First-principles data

- lithium barium copper oxide (LiBa2Cu3O6) in Fmmm, no. 69, (111) face, terminated by half a plane of Cu, with O beneath, from the bulk band edges: r²SCAN conduction band minimum below the vacuum level 3.75 eV
- Nb2 O13 Se4 in Pc, no. 7, Ta_Nb, crystallographic site 2a located at 0.35, 0.49, 0.89: r2SCAN with HSE06 band edges (remark: Its formation energy is below zero at every Fermi level, so either the crystal takes up this defect in bulk, or a competing phase that would limit it isn't listed) N_unpaired (q = +3) 1, N_unpaired (q = +2) 0.00, N_unpaired (q = +1) 1, N_unpaired (q = 0) 0.00
- Rb2Pt3S4 in Fmmm, Ba on Rb's site, in the growth that favours it most: r2SCAN+rVV10 with HSE06 band edges (remark: further charges may be stable) formation energy E_f of the defect with charge +1 for a Fermi level at the top of the valence band 0.01 eV
- rubidium copper tantalum selenide (Rb2CuTaSe4) in Fddd, no. 70, excess electron self-trapped as a small polaron: r2SCAN+rVV10 (remark: no self-trapped carrier was found) EST 0.00 eV